Simulation summary

amorphous In-Ga-Zn oxide (In:Ga:Zn = 1:3:6), O atom (neighbours Ga at 1.85 Å (which has 4 O), Zn at 2.01 Å (4 O), Zn at 2.04 Å (3 O), Zn at 2.29 Å (4 O); 3.11 Å from the defect) at an O vacancy (charge 0; the missing O was bonded to 1 In and 2 Zn; nearest metals Zn at 1.6 Å, Zn at 1.7 Å, In at 1.9 Å, Zn at 3.0 Å and Zn at 3.0 Å), 1 eV broadening, energy scale calibrated to ZnO's measured peak by LAK with a full core hole on r2SCAN geometries (remark: such values missed their lab check; a learned potential made the glass) -> onset of the O K-edge absorption (where the cross-section reaches 0.25 Mb) 531.93 eV, centroid of the O K-edge absorption (over 528 to 548 eV) 538.53 eV, peak energy of the O K-edge absorption (1st of 3 peaks) 534.4 eV, peak energy of the O K-edge absorption (2nd of 3 peaks) 536.2 eV, peak energy of the O K-edge absorption (3rd of 3 peaks) 544.1 eV